Calculated properties

CoCl₂ (101̄4) surface, ligand transfer Cl* + HCOOH → HCOO* + HCl, which hands HCOO to a top Co atom (originally bonded to 5 Cl), 1.49 nm^2 surface supercell
functional: r2SCAN+rVV10
length of the new O-Co bond in the product: 1.92 Å